DFT results

Formula  Functional  Remark  Result
β-Si3N4(10-10) with 4.5 NH2 and 4.5 NH per nm²  r²SCAN+rVV10  a thin slab's edges, which may be those of its other face  VBM vs. vacuum -4.80 eV
free-standing monolayer MoS2 (2H) under 4% biaxial tension  r²SCAN+rVV10 + spin-orbit coupling  such values missed their lab check  valence band maximum vs. vacuum -5.90 eV